Calculated properties

At the DFT-r2SCAN level, an In atom (with a share of the trapped electrons; neighbours O at 2.12, 2.14 and 2.34 Å; nearest metal Zn at 2.82 Å; 1.46 Å from the defect) at an O vacancy (charge 0; the missing O was bonded to 2 In and 2 Zn; nearest metals In at 1.5 Å, Zn at 2.3 Å, In at 2.3 Å, Zn at 3.3 Å and Ga at 3.4 Å) in a-InGaZnO$_{4}$ at a low density of 5.24 g/cm³ (remark: not checked against measurements; a learned potential made the glass; with the core hole its sign may differ) shows an initial-state In 1s core-level binding energy shift relative to the In average in the defect-free film of 0.64 eV and an initial-state ΔBE(In 1s) vs. the same atom without the defect of 0.12 eV.
According to scalar-relativistic CCSD(T), an isolated system of one neutral magnesium atom and one neutral ruthenium atom (lowest electronic state found, relative to the separate atoms) (remark: not checked against measurements) has an interaction potential at an internuclear distance of 0.25 Å of 5979.8 eV, an interaction potential at an internuclear distance of 0.3 Å of 3901.4 eV, an interaction potential at an internuclear distance of 0.35 Å of 2691.7 eV, an interaction potential at an internuclear distance of 0.4 Å of 1936.8 eV, an interaction potential at an internuclear distance of 0.45 Å of 1409.5 eV and an interaction potential at an internuclear distance of 0.5 Å of 1026.3 eV.
According to HSE06+rVV10 on r2SCAN+rVV10 geometries, single Ti atom on freestanding 1H-WS$_{2}$ monolayer with two adjacent S column vacancies (four S atoms missing) (where it lands, in a periodic sheet of 77 atoms) has an E$_{HOMO}$ vs. vacuum level on the side with the atom of -5.66 eV and an ε$_{LUMO}$ relative to E$_{vac}$ on the atom's side of -4.25 eV.
At the r2SCAN+rVV10 level, a surface Cu atom (bonded to 9 Cu, and to Cl of the adsorbate; level with the adsorbate-free surface's top heavy atom; one of 6 alike) beside reacted Cl2 (split into 2 × Cl (on Cu)) on bare Cu(111) surface (coverage 1.14 per nm²) (remark: other products may be lower) shows a d$_{min}$(Cu–Cu) of 2.47 Å, a longest Cu–Cu bond length of 2.58 Å and a Cu(surface)-Cl(adsorbate) bond distance of 2.37 Å.